## famatinite Cu3SbS4 (I-42m), -0.75% biaxial strain in the (001) plane
PBEsol results
strain energy: 0.582 meV per atom
mean biaxial stress (tension positive): -0.599 GPa